Au₆Y₄SiGe (space group Fmm2) by r²SCAN -> mean separation ⟨d⟩ between silicon and its 3 closest neighbors 2.464 Å
Ca2LaYGa4Si4 (space group C2/m) by r²SCAN (remark: doubtful) -> mean separation ⟨d⟩ between silicon and its 3 closest neighbors 2.403 Å
SnNi₂Sr₂Si₃ (space group Cm) by GGA-PBEsol -> mean separation ⟨d⟩ between silicon and its 3 closest neighbors 2.404 Å, mean separation ⟨d⟩ between tin and its 3 closest neighbors 2.590 Å
SnBa₂SiGe₂ (space group Pc) by r²SCAN -> mean separation ⟨d⟩ between silicon and its 3 closest neighbors 2.653 Å, mean separation ⟨d⟩ between tin and its 3 closest neighbors 2.736 Å
Y4Au4SiGe3 (space group Cm) by r²SCAN -> mean separation ⟨d⟩ between silicon and its 3 closest neighbors 2.522 Å, mean separation ⟨d⟩ between germanium and its 3 closest neighbors 2.597 Å
Sn₂Ni₄Sr₄Si₅Ge (space group Cm) by r²SCAN -> mean separation ⟨d⟩ between silicon and its 3 closest neighbors 2.422 Å, mean separation ⟨d⟩ between germanium and its 3 closest neighbors 2.464 Å
La3SiC2O9F3 (space group Amm2) by r²SCAN -> mean separation ⟨d⟩ between silicon and its 3 closest neighbors 1.557 Å